First-principles data

MoVS2Se2 (space group P-6m2), neutral Se-on-S antisite, 24-atom cell by r²SCAN+rVV10 -> maximum change in position of a host atom 0.039 Å
ZrPdAg (space group P63/mmc), (10-10) surface, 12.3 Å film by HSE12s -> calculated band gap 0.00 eV
baryte (BaSO4), (001) slab, 3.6 Å film by r²SCAN+D3(BJ) -> E_vac − E_VBM 6.69 eV
BaGa3, (10-11) slab, about 7 Å thick, with Ge for the outermost Ga by HSE06 hybrid DFT (remark: doubtful: this k-mesh is coarse for a metal) -> E_vac − E_F 3.55 eV
CoCrS2Br2 (space group P2_1/m, #11) by rev-vdW-DF2 -> V/N 20.8 Å3/atom
YNiCuZn (space group R3m, #160), Ni_Y^{0} defect, 32-atom cell by HSE06 hybrid DFT -> D(E) averaged from about 0.4 eV below to about 0.4 eV above E_F 0.432 states/eV per atom
Mg2Fe3Sn (space group R-3m, #166), Cd_Mg defect, 1 in 8 by DFT (PBEsol) -> D(E) averaged from about 0.4 eV below to about 0.4 eV above E_F 0.870 states/eV per atom, spin polarization near E_F -48.41 %, total magnetization of the cell 24.64 Bohr magnetons, highest spin moment of any atom 2.161 Bohr magnetons
(110)-oriented ZrTi2Fe3 surface (space group P4/mmm, #123), 8.4 Å film by DFT-LDA (remark: doubtful: it includes the strain energy of another functional's geometry) -> surface energy 2.63 J/m^2
β-PdCu, Re_Cu defect, 1 in 16 by r2SCAN meta-GGA -> D(E) averaged from about 0.4 eV below to about 0.4 eV above E_F 0.505 states/eV per atom
CsFeMo2O8 (space group P-3m1, #164) by PBEsol+DMFT (remark: not the ground state) -> largest paramagnetic-state d-shell local moment at long times 4.633 Bohr magnetons, maximum equal-time d-shell moment 4.670 Bohr magnetons
Ta3Nb3Ga2N2 (space group Cm) by HSE06 hybrid DFT -> calculated band gap 0.00 eV
ilmenite-type ZnTiO3 (space group R-3, #148), Ag_Zn defect, 1 in 8 by vdW-DF-cx+U -> total magnetization of the cell 0.999 Bohr magnetons, highest spin moment of any atom 0.416 Bohr magnetons
Rb3BiF6 (space group R3, #146), Va_Rb^{0} defect (site 2 of 3), 30-atom cell, from the pure elements by HSE06 hybrid DFT -> defect formation enthalpy ΔH_f 4.85 eV
Ti3CuAg2Al9 (space group R3, #146) by MACE-MPA-0 (machine-learned potential) -> V/N 17.6 Å3/atom
(010)-oriented FeN2 surface (space group Pnnm, #58), 4.6 Å film by DFT-LDA -> E_vac − E_F 4.91 eV
CuInSn2 (space group P4/mmm), (110) surface, 9.1 Å film by r2SCAN meta-GGA -> mean nearest-neighbor separation 2.843 Å, slab thickness between the outermost nuclei 7.064 Å, minimum nearest-neighbour distance 2.642 Å
MgIn2SnO6 (space group R3, #146), Mg_Sn^{0} defect, 40-atom cell, from the pure elements by HSE06 hybrid DFT (remark: doubtful: it includes the strain energy of another functional's geometry) -> defect formation enthalpy ΔH_f 3.34 eV
(010)-oriented Mn2TiS4 surface (space group C2/m, #12), 8.2 Å film by r2SCAN meta-GGA (remark: doubtful) -> E_vac − E_F 5.07 eV
AgInTe2 (space group Pna21), (010) surface, 13.6 Å film by HSE06 hybrid DFT -> surface energy 0.22 J/m^2
TiVIn (space group I4mm, #107) by AM05 -> D(E) averaged from about 0.4 eV below to about 0.4 eV above E_F 1.169 states/eV per atom, spin polarization near E_F -0.83 %, highest spin moment of any atom 0.806 Bohr magnetons
AuCu4 (space group I4/mmm, #139) by EAM (force field) (remark: doubtful: it relaxed to a cell whose proportions differ from the given one's by over 8%) -> compression modulus 173 GPa
Ruddlesden-Popper Ba2ZrO4, Ta_Ba defect, 1 in 10 by r²SCAN+D3(BJ)-ATM -> ΔE_sub 6.48 eV
Rb2CaZn2Se2S2 (space group Cm) by DFT (PBEsol) -> electron band mass 0.24 m_0
(010)-oriented PdAuBi4 surface (space group P2_1/c, #14), 10.2 Å film by r2SCAN meta-GGA -> E_vac − E_F 4.08 eV
Cd5HgS3Se3 (space group Cm, #8), Zn_Cd defect (site 1 of 5), 1 in 15 by MACE-MPA-0 (machine-learned potential) -> ΔE_sub -0.22 eV
MgHf4N5 (space group I4/m) by HSE06 hybrid DFT -> calculated band gap 0.00 eV
CrFeRh14 (space group P4/mmm, #123), Ru_Rh defect (site 2 of 5), 1 in 28 by DFT (PBEsol) -> D(E) averaged from about 0.4 eV below to about 0.4 eV above E_F 1.228 states/eV per atom, spin polarization near E_F 8.45 %, total magnetization of the cell 7.746 Bohr magnetons, highest spin moment of any atom 2.788 Bohr magnetons
Ca2RhPt3Sn4 (space group P-4m2), neutral Rh-on-Pt antisite (4-fold site), 30-atom cell, from the pure elements by PET-MAD-S 1.6 (machine-learned potential) -> defect formation enthalpy ΔH_f 0.18 eV
Ba2Cu2Cr2TeS5 (space group Pm, #6) by HSE06 hybrid DFT -> calculated band gap 1.24 eV
(10-10)-oriented Hf2GaN surface (space group P6_3/mmc, #194), 5.5 Å film by HSE12 -> D(E) averaged from about 0.2 eV below to about 0.2 eV above E_F 0.184 states/eV per atom
SrCaNi3 (space group P3m1, #156) by r2SCAN meta-GGA -> D(E) averaged from about 0.2 eV below to about 0.2 eV above E_F 0.820 states/eV per atom
Sr3Ta2O8 (space group R-3m, #166), Va_Sr^{0} defect (4-fold site), 52-atom cell by GAM (remark: doubtful: the cell's symmetry or starting geometry may have kept it from a lower structure) -> highest spin moment of any atom 0.393 Bohr magnetons